Computed values

P-decorated Σ5 (310)[001] symmetric tilt GB in face-centred cubic Ir, 1.07 solute atoms per nm² by GGA-PBEsol (remark: the same calculation in r2SCAN missed its lab check) -> min. E_seg, E(most stable segregation site) − E(most stable site in bulk Ir) -2.26 eV